Computed values

crystal	symmetry	functional	result
ZrNiAl-type RuScSi	-	r2SCAN	Bader partial charge averaged over Sc sites 1.57 e; Bader partial charge averaged over Ru sites -0.99 e; Bader partial charge averaged over Si sites -0.59 e
tetragonal CaFe$_4$Sn$_6$	I$\bar{4}$2m	r2SCAN	Bader partial charge averaged over Ca sites 1.36 e; Bader partial charge averaged over Fe sites -0.09 e; Bader partial charge averaged over Sn sites -0.17 e
monoclinic BaPt$_2$S$_4$	P2$_1$/m	r2SCAN	Bader partial charge averaged over Ba sites 1.53 e; Bader partial charge averaged over Pt sites 0.21 e; Bader partial charge averaged over S sites -0.49 e
orthorhombic C$_{12}$H$_{12}$NaO$_{12}$Tb	C222$_1$	r2SCAN+rVV10	Bader partial charge averaged over Na sites 0.91 e; Bader partial charge averaged over Tb sites 2.30 e; Bader partial charge averaged over H sites 0.36 e; Bader partial charge averaged over C sites 0.64 e; Bader partial charge averaged over O sites -1.27 e
tetragonal AgCaCu$_2$F$_8$	I$\bar{4}$	r2SCAN+U	Bader partial charge averaged over Ag sites 1.33 e; Bader partial charge averaged over Ca sites 1.70 e; Bader partial charge averaged over Cu sites 1.42 e; Bader partial charge averaged over F sites -0.73 e
skutterudite-type NiSb$_3$	-	r2SCAN	Bader partial charge averaged over Ni sites -0.24 e; Bader partial charge averaged over Sb sites 0.08 e
orthorhombic AgCl$_4$CsK$_2$	Cmcm	r2SCAN+rVV10	Bader partial charge averaged over Cs sites 0.87 e; Bader partial charge averaged over K sites 0.85 e; Bader partial charge averaged over Ag sites 0.53 e; Bader partial charge averaged over Cl sites -0.77 e
La2RhPt9	Cmmm	r2SCAN	Bader partial charge averaged over La sites 1.79 e; Bader partial charge averaged over Rh sites -0.07 e; Bader partial charge averaged over Pt sites -0.39 e
SrMnIrAs2	I-4m2	r2SCAN	Bader partial charge averaged over Sr sites 1.43 e; Bader partial charge averaged over Mn sites 0.85 e; Bader partial charge averaged over Ir sites -0.77 e; Bader partial charge averaged over As sites -0.76 e
tetragonal La$_3$P$_8$Ru$_8$Y	P4/mmm	r2SCAN	Bader partial charge averaged over La sites 1.59 e; Bader partial charge averaged over Y sites 1.76 e; Bader partial charge averaged over Ru sites -0.24 e; Bader partial charge averaged over P sites -0.58 e
hexagonal O$_9$Rb$_2$Si$_3$Th	P6$_3$/m	r2SCAN	Bader partial charge averaged over Rb sites 0.89 e; Bader partial charge averaged over Th sites 2.89 e; Bader partial charge averaged over Si sites 3.32 e; Bader partial charge averaged over O sites -1.63 e
YCo6As4	P-6m2	r2SCAN	Bader partial charge averaged over Y sites 1.71 e; Bader partial charge averaged over Co sites 0.11 e; Bader partial charge averaged over As sites -0.59 e
orthorhombic Ag$_5$Ca$_6$Ga	Cmmm	r2SCAN	Bader partial charge averaged over Ca sites 1.33 e; Bader partial charge averaged over Ag sites -1.29 e; Bader partial charge averaged over Ga sites -1.54 e
cubic Al$_{16}$Os$_7$Ti$_6$	Fm$\bar{3}$m	r2SCAN	Bader partial charge averaged over Ti sites 1.27 e; Bader partial charge averaged over Os sites -5.19 e; Bader partial charge averaged over Al sites 1.80 e
Ni2Si3	P63/mmc	r2SCAN	Bader partial charge averaged over Ni sites -0.79 e; Bader partial charge averaged over Si sites 0.53 e
monoclinic GaO$_5$OsSr	C2/c	r2SCAN	Bader partial charge averaged over Sr sites 1.66 e; Bader partial charge averaged over Ga sites 1.93 e; Bader partial charge averaged over Os sites 2.41 e; Bader partial charge averaged over O sites -1.20 e
orthorhombic CuO$_8$Pu$_2$Zn	Cmmm	r2SCAN+U	Bader partial charge averaged over Cu sites 1.30 e; Bader partial charge averaged over Zn sites 1.43 e; Bader partial charge averaged over Pu sites 2.72 e; Bader partial charge averaged over O sites -1.02 e
monoclinic Bi$_2$La$_4$SbSe	P2/m	r2SCAN+rVV10	Bader partial charge averaged over La sites 1.57 e; Bader partial charge averaged over Bi sites -1.58 e; Bader partial charge averaged over Sb sites -1.67 e; Bader partial charge averaged over Se sites -1.44 e
orthorhombic AlSrZn$_2$	Cmcm	r2SCAN	Bader partial charge averaged over Sr sites 1.33 e; Bader partial charge averaged over Zn sites -0.87 e; Bader partial charge averaged over Al sites 0.42 e
monoclinic Ba$_3$MnMo$_2$O$_9$	C2	r2SCAN+U	Bader partial charge averaged over Ba sites 1.60 e; Bader partial charge averaged over Mn sites 1.57 e; Bader partial charge averaged over Mo sites 2.59 e; Bader partial charge averaged over O sites -1.28 e
monoclinic Co$_2$Na$_7$O$_6$	Cc	r2SCAN+U	Bader partial charge averaged over Na sites 0.85 e; Bader partial charge averaged over Co sites 1.17 e; Bader partial charge averaged over O sites -1.39 e
tetragonal AlMg$_3$	I4/mmm	r2SCAN	Bader partial charge averaged over Mg sites 1.22 e; Bader partial charge averaged over Al sites -3.65 e
orthorhombic AlBO$_4$Sn	Pnma	r2SCAN	Bader partial charge averaged over Al sites 2.60 e; Bader partial charge averaged over Sn sites 1.43 e; Bader partial charge averaged over B sites 2.42 e; Bader partial charge averaged over O sites -1.61 e
monoclinic ClCrO$_8$S$_2$	C2/m	r2SCAN+U+rVV10	Bader partial charge averaged over Cr sites 2.11 e; Bader partial charge averaged over S sites 4.09 e; Bader partial charge averaged over Cl sites 0.14 e; Bader partial charge averaged over O sites -1.30 e
rhombohedral CeCoH$_6$	R$\bar{3}$m	r2SCAN	Bader partial charge averaged over Ce sites 1.97 e; Bader partial charge averaged over Co sites 0.35 e; Bader partial charge averaged over H sites -0.39 e
hexagonal ILiO$_3$	-	r2SCAN	Bader partial charge averaged over Li sites 0.91 e; Bader partial charge averaged over I sites 2.70 e; Bader partial charge averaged over O sites -1.20 e
tetragonal B$_2$BaIr$_2$	I4/mmm	r2SCAN	Bader partial charge averaged over Ba sites 1.30 e; Bader partial charge averaged over Ir sites -0.59 e; Bader partial charge averaged over B sites -0.06 e
monoclinic CuGaO$_8$W$_2$	C2/c	r2SCAN	Bader partial charge averaged over Cu sites 1.02 e; Bader partial charge averaged over Ga sites 2.08 e; Bader partial charge averaged over W sites 3.06 e; Bader partial charge averaged over O sites -1.15 e
tetragonal Ca$_5$InPd$_4$	P4/mmm	r2SCAN	Bader partial charge averaged over Ca sites 1.33 e; Bader partial charge averaged over Pd sites -1.38 e; Bader partial charge averaged over In sites -1.10 e
orthorhombic C$_4$NiZr$_6$	Cmcm	r2SCAN	Bader partial charge averaged over Zr sites 1.72 e; Bader partial charge averaged over Ni sites -1.94 e; Bader partial charge averaged over C sites -2.10 e
triclinic C$_{16}$H$_{18}$Cl$_2$N$_2$OZn	P$\bar{1}$	r2SCAN+rVV10	Bader partial charge averaged over N sites -1.35 e; Bader partial charge averaged over H sites 0.06 e; Bader partial charge averaged over Zn sites 1.19 e; Bader partial charge averaged over C sites 0.19 e; Bader partial charge averaged over O sites -1.16 e; Bader partial charge averaged over Cl sites -0.68 e
monoclinic CsSe$_8$V$_5$	C2/m	r2SCAN	Bader partial charge averaged over Cs sites 0.80 e; Bader partial charge averaged over V sites 1.38 e; Bader partial charge averaged over Se sites -0.96 e